Calculations on an O atom (of a hydroxyl; neighbours Ga at 1.96 Å (which has 4 O), In at 2.28 Å (5 O), In at 2.35 Å (5 O); H at 0.972 Å; 0.97 Å from the defect) at interstitial H (charge +1; as a hydroxyl; nearest metals Ga at 2.4 Å, In at 2.7 Å, In at 2.7 Å, Ga at 2.9 Å and Ga at 3.1 Å) in non-crystalline In–Ga–Zn oxide with [In]:[Ga]:[Zn] = 4:1:1 with LAK with a full core hole on r2SCAN geometries (remark: such values missed their lab check; a learned potential made the glass) yield a shift of the onset of the O K-edge absorption (relative to the same atom without the defect) of 2.07 eV and a shift of the centroid of the O K-edge absorption (relative to the same atom without the defect) of 0.79 eV.
With r2SCAN with a full core hole, we obtain for an O atom (of a hydroxyl; neighbours In at 2.21 Å (which has 6 O), In at 2.25 Å (6 O), In at 2.41 Å (7 O); H at 0.973 Å; 0.97 Å from the defect) at interstitial H (charge +1; as a hydroxyl; nearest metals In at 2.7 Å, In at 2.8 Å, In at 2.8 Å, Ga at 3.0 Å and In at 3.2 Å) in amorphous indium-gallium oxide (3:1 In:Ga) (remark: such values missed their lab check; a learned potential made the glass; includes a lasting rearrangement of the glass) a shift of the onset of the O K-edge absorption (relative to the same atom without the defect) of 1.94 eV and a shift of the centroid of the O K-edge absorption (relative to the same atom without the defect) of 0.72 eV.
With r2SCAN with a full core hole, we obtain for an O atom (neighbours Ga at 1.90 Å (which has 4 O), Ga at 2.00 Å (4 O), Ga at 2.12 Å (4 O), Ga at 2.14 Å (5 O); 2.28 Å from the defect) at an O vacancy (charge 0; the missing O was bonded to 3 Ga; nearest metals Ga at 1.5 Å, Ga at 1.7 Å, Ga at 2.0 Å, Ga at 2.8 Å and Ga at 3.1 Å) in amorphous Ga2O3 (remark: such values missed their lab check; a learned potential made the glass) a shift of the onset of the O K-edge absorption (relative to the same atom without the defect) of -0.39 eV and a shift of the centroid of the O K-edge absorption (relative to the same atom without the defect) of -0.24 eV.
With r2SCAN with half a core hole, we obtain for an O atom (neighbours Ga at 1.85 Å (which has 4 O), In at 2.15 Å (6 O), In at 2.37 Å (4 O), In at 2.44 Å (4 O); 3.06 Å from the defect) at an O vacancy (charge 0; the missing O was bonded to 2 In and 1 Zn; nearest metals In at 1.7 Å, In at 2.0 Å, Zn at 2.6 Å, Ga at 3.4 Å and Ga at 3.7 Å) in am-InGaZnO4 (remark: such values missed their lab check; a learned potential made the glass) a shift of the onset of the O K-edge absorption (relative to the same atom without the defect) of -0.83 eV and a shift of the centroid of the O K-edge absorption (relative to the same atom without the defect) of -0.06 eV.
Calculations on a hydroxyl's O at interstitial H (charge +1) in non-crystalline In–Ga–Zn oxide with [In]:[Ga]:[Zn] = 5:1:6 with r2SCAN with half a core hole (remark: such values missed their lab check; a learned potential made the glass; some sites include a lasting rearrangement of the glass) yield a shift of the onset of the O K-edge absorption (relative to the same atom without the defect, mean over 16 sites) of 2.16 eV, a shift of the onset of the O K-edge absorption (relative to the same atom without the defect, lowest of 16 sites) of 1.79 eV, a shift of the onset of the O K-edge absorption (relative to the same atom without the defect, highest of 16 sites) of 2.72 eV, a scatter (1σ) of the shift of the onset of the O K-edge absorption (over 16 sites) of 0.30 eV, a shift of the onset of the O K-edge absorption (relative to the same atom without the defect, mean over the 8 sites where it's bonded to 2 In and 1 Zn) of 2.19 eV and a shift of the onset of the O K-edge absorption (relative to the same atom without the defect, mean over the 5 sites where it's bonded to 1 In and 2 Zn) of 2.00 eV.
With r2SCAN with a full core hole, we obtain for an O atom (neighbours Zn at 1.99 Å (which has 4 O), In at 2.06 Å (4 O), In at 2.18 Å (5 O), In at 2.44 Å (5 O); 2.7 Å from the defect) at an O vacancy (charge 0; the missing O was bonded to 2 In and 1 Zn; nearest metals Zn at 1.6 Å, In at 1.9 Å, In at 2.3 Å, Zn at 2.7 Å and Zn at 3.1 Å) in amorphous In-Zn oxide (In:Zn = 1:3) (remark: such values missed their lab check; a learned potential made the glass; it may ionize in a larger cell) a shift of the onset of the O K-edge absorption (relative to the same atom without the defect) of -0.51 eV and a shift of the centroid of the O K-edge absorption (relative to the same atom without the defect) of -0.05 eV.
Calculations on an O atom (neighbours Ga at 1.95 Å (which has 4 O), Zn at 2.09 Å (4 O), In at 2.13 Å (5 O), In at 2.28 Å (6 O); 2.47 Å from the defect) at an O vacancy (charge +2; the missing O was bonded to 3 In; nearest metals In at 2.2 Å, In at 2.9 Å, In at 3.0 Å, Zn at 3.1 Å and Ga at 3.6 Å) in non-crystalline In–Ga–Zn oxide with [In]:[Ga]:[Zn] = 2:1:2 with r2SCAN with a full core hole (remark: such values missed their lab check; a learned potential made the glass) yield a shift of the onset of the O K-edge absorption (relative to the same atom without the defect) of -0.24 eV and a shift of the centroid of the O K-edge absorption (relative to the same atom without the defect) of -0.12 eV.
With r2SCAN with a full core hole, we obtain for an O atom (neighbours Zn at 1.87 Å (which has 3 O), Ga at 1.88 Å (5 O), Zn at 2.09 Å (4 O), In at 2.36 Å (6 O); 2.41 Å from the defect) at an O vacancy (charge +2; the missing O was bonded to 1 Ga and 3 Zn; nearest metals Zn at 2.2 Å, Zn at 2.4 Å, Ga at 2.7 Å, Zn at 2.9 Å and In at 3.5 Å) in amorphous In-Ga-Zn oxide (In:Ga:Zn = 1:2:1) (remark: such values missed their lab check; a learned potential made the glass) a shift of the onset of the O K-edge absorption (relative to the same atom without the defect) of 0.11 eV and a shift of the centroid of the O K-edge absorption (relative to the same atom without the defect) of -0.29 eV.
Calculations on an O atom (of a hydroxyl; neighbours In at 2.21 Å (which has 6 O), In at 2.21 Å (5 O), In at 2.21 Å (6 O); H at 0.999 Å; 1.0 Å from the defect) at interstitial H (charge +1; as a hydroxyl; nearest metals Ga at 2.4 Å, In at 2.6 Å, In at 2.6 Å, Zn at 2.7 Å and In at 2.8 Å) in non-crystalline In–Ga–Zn oxide with [In]:[Ga]:[Zn] = 3:1:2 with LAK with a full core hole on r2SCAN geometries (remark: such values missed their lab check; a learned potential made the glass) yield a shift of the onset of the O K-edge absorption (relative to the same atom without the defect) of 2.30 eV and a shift of the centroid of the O K-edge absorption (relative to the same atom without the defect) of 1.22 eV.
Calculations on an O atom (of a hydroxyl; neighbours Zn at 2.03 Å (which has 5 O), In at 2.11 Å (6 O), Zn at 2.23 Å (6 O); H at 0.967 Å; 0.97 Å from the defect) at interstitial H (charge +1; as a hydroxyl; nearest metals Zn at 2.4 Å, In at 2.4 Å, Zn at 2.5 Å, Zn at 2.7 Å and Zn at 2.7 Å) in non-crystalline In–Ga–Zn oxide with [In]:[Ga]:[Zn] = 1:3:2 with r2SCAN with a full core hole (remark: such values missed their lab check; a learned potential made the glass) yield a shift of the onset of the O K-edge absorption (relative to the same atom without the defect) of 1.53 eV and a shift of the centroid of the O K-edge absorption (relative to the same atom without the defect) of 0.82 eV.
Calculations on an O atom (of a hydroxyl; neighbours Zn at 2.14 Å (which has 5 O), In at 2.18 Å (6 O), In at 2.37 Å (6 O); H at 0.967 Å; 0.97 Å from the defect) at interstitial H (charge +1; as a hydroxyl; nearest metals Zn at 2.5 Å, Zn at 2.6 Å, In at 2.7 Å, In at 2.8 Å and Ga at 2.9 Å) in amorphous In-Ga-Zn oxide (In:Ga:Zn = 1:1:2) with r2SCAN with half a core hole (remark: such values missed their lab check; a learned potential made the glass; includes a lasting rearrangement of the glass) yield a shift of the onset of the O K-edge absorption (relative to the same atom without the defect) of 2.12 eV and a shift of the centroid of the O K-edge absorption (relative to the same atom without the defect) of 1.49 eV.
Calculations on an O atom (of a hydroxyl; neighbours Zn at 1.98 Å (which has 5 O), In at 2.06 Å (5 O); H at 0.985 Å; 0.98 Å from the defect) at interstitial H (charge +1; as a hydroxyl; nearest metals Zn at 2.5 Å, In at 2.5 Å, In at 2.6 Å, Ga at 2.7 Å and In at 3.1 Å) in non-crystalline In–Ga–Zn oxide with [In]:[Ga]:[Zn] = 2:1:1 with r2SCAN with half a core hole (remark: such values missed their lab check; a learned potential made the glass) yield a shift of the onset of the O K-edge absorption (relative to the same atom without the defect) of 1.85 eV and a shift of the centroid of the O K-edge absorption (relative to the same atom without the defect) of 1.61 eV.
Calculations on an O atom (neighbours Zn at 1.85 Å (which has 4 O), In at 2.13 Å (6 O), In at 2.19 Å (6 O); 3.82 Å from the defect) at an O vacancy (charge 0; the missing O was bonded to 4 In; nearest metals In at 1.7 Å, In at 2.2 Å, In at 2.3 Å, In at 2.6 Å and Zn at 3.1 Å) in amorphous indium-zinc oxide (1:1 In:Zn) with r2SCAN with a full core hole (remark: such values missed their lab check; a learned potential made the glass; includes a lasting rearrangement of the glass) yield a shift of the onset of the O K-edge absorption (relative to the same atom without the defect) of -0.11 eV and a shift of the centroid of the O K-edge absorption (relative to the same atom without the defect) of 0.34 eV.
With LAK with a full core hole on r2SCAN geometries, we obtain for an O atom (neighbours Zn at 1.90 Å (which has 4 O), Zn at 1.91 Å (4 O), In at 2.00 Å (4 O); 3.73 Å from the defect) at an O vacancy (charge +2; the missing O was bonded to 1 Ga and 2 Zn; nearest metals Ga at 1.8 Å, Zn at 2.6 Å, Zn at 3.0 Å, Zn at 3.3 Å and Zn at 3.5 Å) in non-crystalline In–Ga–Zn oxide with [In]:[Ga]:[Zn] = 1:3:6 (remark: such values missed their lab check; a learned potential made the glass; includes a lasting rearrangement of the glass) a shift of the onset of the O K-edge absorption (relative to the same atom without the defect) of -0.92 eV and a shift of the centroid of the O K-edge absorption (relative to the same atom without the defect) of 0.26 eV.
Calculations on the O atom (of those within 4 Å) whose 1s level changes most at an O vacancy (charge +2) in amorphous In-Ga-Zn oxide (In:Ga:Zn = 3:1:1) with r2SCAN with half a core hole (remark: such values missed their lab check; a learned potential made the glass; some sites aren't minima in HSE06; some sites include a lasting rearrangement of the glass) yield a shift of the onset of the O K-edge absorption (relative to the same atom without the defect, mean over 16 sites) of -0.17 eV, a shift of the onset of the O K-edge absorption (relative to the same atom without the defect, lowest of 16 sites) of -0.78 eV, a shift of the onset of the O K-edge absorption (relative to the same atom without the defect, highest of 16 sites) of 0.35 eV, a scatter (1σ) of the shift of the onset of the O K-edge absorption (over 16 sites) of 0.37 eV, a shift of the onset of the O K-edge absorption (relative to the same atom without the defect, mean over the 3 sites where it's bonded to 2 In and 1 Ga) of -0.07 eV and a shift of the onset of the O K-edge absorption (relative to the same atom without the defect, mean over the 3 sites where it's bonded to 3 In) of -0.22 eV.
With LAK with a full core hole on r2SCAN geometries, we obtain for an O atom (of a hydroxyl; neighbours In at 2.19 Å (which has 6 O), In at 2.21 Å (6 O), In at 2.44 Å (6 O); H at 0.966 Å; 0.97 Å from the defect) at interstitial H (charge +1; as a hydroxyl; nearest metals Zn at 2.3 Å, In at 2.6 Å, In at 2.7 Å, In at 2.7 Å and Zn at 3.0 Å) in non-crystalline In–Ga–Zn oxide with [In]:[Ga]:[Zn] = 5:1:3 (remark: such values missed their lab check; a learned potential made the glass) a shift of the onset of the O K-edge absorption (relative to the same atom without the defect) of 1.86 eV and a shift of the centroid of the O K-edge absorption (relative to the same atom without the defect) of 0.96 eV.